N12 predicts that VRhAu (#107) has an average DOS within approximately ±0.2 eV of the Fermi level of 0.957 states/eV per atom and a mean magnitude of the group velocity on the Fermi surface of 2.172 10⁵ m/s. TASK predicts that Pb2Li2STeF2 (#99) has an electron effective mass of 0.33 m_0. AK13 gives hafnium oxide (#137) (ε = +1.6% along [110], all other strain components zero) (remark: doubtful) a directionally averaged hole effective mass (harmonic mean) of 1.697 m_0. HSE06 predicts that ordered Zr0.75Ti0.25O2 (#215) (remark: doubtful) has an electron effective mass of 2.50 m_0. PET-MAD-S 1.6 (machine-learned potential) predicts that BaMgBiF (#129) (remark: without LO-TO splitting) has a highest Γ-point phonon frequency of 272 1/cm. PET-OMat-S (machine-learned potential) predicts that NbCo4Ge5 (P4/mmm) has a lowest ω_opt(Γ) (< 0 if imaginary) of 30.58 1/cm. PBEsol gives Rh5Al3 (#65) (biaxial ε_∥ = -0.5%, (001) plane) a volume of 13.3 Å^3/atom. r2SCAN gives Ni8Li3ZnGe4 (#139) (remark: without LO-TO splitting) a highest Γ-point phonon frequency of 515 1/cm.